1. monoclinic (P21/c) ZrO2 with In on 6.25% of the cation sites and compensating vacancies on 1.56% of the O sites, stress-free, one quasi-random Zr30In2O63 cell: r2SCAN+rVV10 (remark: not checked against measurements) K$_{VRH}$ 174 GPa, shear modulus G (VRH) 89 GPa
2. polar Pca2₁ Hf$_{0.5}$Zr$_{0.5}$O$_{2}$ containing Sr on 9.38% of cation sites together with compensating O-site vacancies on 4.69% of O sites, stress-free, Zr$_{15}$Hf$_{14}$Sr$_{3}$O$_{61}$ SQS supercell, one configuration: HSE (remark: not checked against measurements) K$_{VRH}$ 184 GPa, shear modulus G (VRH) 82 GPa